a free-standing (100) film of 6 cation layers cut from polar orthorhombic (Pca21) ZrO2, polar axis c, with 1 × (O replaced by 2 Cl) on each face per 26 Å² cell by r2SCAN+rVV10 (remark: not checked against measurements; the bare film is only metastable) -> E_sub per substitution of 2 Cl for one O on the pristine slab, using HCl and producing H₂O (negative when energetically favoured) -1.185 eV, ΔIP vs. bare film (bulk VBM reference, mean of both surfaces) 0.76 eV
amorphous oxide with a metal composition of In:Ga:Zn = 1:3:2, O atom (bonded to 1 In, 1 Ga and 2 Zn; 3.75 Å from the defect) at an O vacancy with one H 2.6 Å away (charge -1; as H on metal; the missing O was bonded to 1 Ga and 3 Zn; the metals nearest to the vacant site are Ga at 1.5 Å, Zn at 1.7 Å, Zn at 1.8 Å, Zn at 3.0 Å and Ga at 3.3 Å) by r²SCAN (remark: not checked against measurements; a learned potential made the glass; metals trap two of the electrons, and in HSE06 such forms are almost never as stable as charge +1; without the cell's charged background, about 0.2 eV higher per unit of positive charge; with the core hole its sign may differ) -> initial-state oxygen 1s core-electron binding energy minus its mean value in the film without defects 0.14 eV, initial-state O 1s core-level shift (CLS) from the same atom's binding energy in the pristine structure 0.09 eV
the aqueous equilibrium [La(C3H2O4)(H2O)8]⁺ ⇌ [La(C3H2O4)(OH)(H2O)6] + H2O + H⁺, ligand, in any protonation state: malonate by PBE0-D3(BJ)/SMD//B3LYP-D4 with 12 explicit outer waters (remark: the same calculation in ωB97M-V/SMD missed its lab check; the method's mean absolute error on like measurements is 2.2 log units) -> acidity constant pK_a at 25 °C 9.6
perovskite CaTiO3 with 1 La for Ca and 1 Li for Ca in 8 formula units, lowest arrangement found, stress-free, space group Pm, pseudocubic axes a ≤ b ≤ c, single domain at 0 K and fixed strain by LDA (remark: the same calculation in r2SCAN+rVV10 missed its lab check; the perovskite cell's tilts and polarity may come from its cation order; the cell is polar, so this may be a frozen ferroelectric's response; r2SCAN+rVV10 overestimates undoped CaTiO3's permittivity) -> large-signal permittivity along b over ±1 MV/cm 130, change in b-axis polarization from 0 to 1 MV/cm, for the stiffer sign of the field 9.54 μC cm⁻², stored energy density at 1 MV/cm along the b axis for the stiffer field polarity 4.28 J/cm³, induced dipole moment per unit volume at 1 MV/cm along the dielectrically softer sense of b 13.22 μC cm⁻², energy storage density at 1 MV/cm along b, in the softer direction 6.30 J/cm³